Calculated properties

- Ru2Sr3O7 (#68): r2SCAN meta-GGA formation energy -2.2 eV/atom